When Hf₂N₂O [Cm] (sheared by +2.25% between the [010] and [100] axes) is calculated with GGA-PBE, the hole mass (harmonic mean over directions) is 1.278 m_e.

We ran GGA-PBE on cadmoselite (CdSe) (+2.4% isotropic strain within the (0001) plane) and found that its hole mass (harmonic mean over directions) is 0.146 m_e, its energy relative to the unstrained cell is 7.408 meV/atom and its mean in-plane stress, positive in tension is 1.759 GPa. In experiments on unstrained CdSe (P63mc), the hole mass is 0.6 m_e.

We ran vdW-DF-C09 on ordered AlTe₀.₅Se₀.₅ [R3m] and found that its hole mass (harmonic mean over directions) is 0.313 m_e, its shear modulus (Hill average) is 14.73 GPa, its Young's modulus (Hill average) is 37.72 GPa, its elastic constant C11 is 81.96 GPa and its elastic constant C12 is 23.15 GPa.

We ran rSCAN on ZrSi₃Ge₄ [P3m1] (remark: doubtful: the gap is so narrow that the bands may be inverted) and found that its hole mass (harmonic mean over directions) is 0.236 m_e.

When YLuAl₂O₆ [R3] (with the lattice vectors of LuBiAl₂O₆) is calculated with SCAN (remark: doubtful), the hole mass (harmonic mean over directions) is 1.686 m_e.

We ran GLLB-SC on K₂AuAs [Cmcm] (-1% isotropic strain within the (001) plane) (remark: doubtful) and found that its hole mass (harmonic mean over directions) is 1.970 m_e.

When ordered Hf₀.₇₅Zr₀.₂₅O₂ [Pmm2] (-1.6% isotropic strain within the (100) plane) is calculated with GGA-PBE (remark: doubtful), the hole mass (harmonic mean over directions) is 1.753 m_e.

When Cd3BeS2Se2 [Cmm2] is calculated with r²SCAN (remark: doubtful), the hole mass (harmonic mean over directions) is 0.976 m_e.

When InGa5N6 [Cm] is calculated with GLLB-SC, the hole mass (harmonic mean over directions) is 0.497 m_e.

We ran LDA on ordered SnS₁.₇₅Se₀.₂₅ [R3m] (-2.4% isotropic strain within the (10-10) plane) (remark: doubtful) and found that its hole mass (harmonic mean over directions) is 0.693 m_e.

We ran SCAN on Zn2GaAl3O8 [Cm] (+2.4% biaxial strain in the (100) plane) (remark: doubtful) and found that its hole mass (harmonic mean over directions) is 1.534 m_e.

When WCr₃O₁₂ [Pm] is calculated with rev-vdW-DF2, the hole mass (harmonic mean over directions) is 2.085 m_e.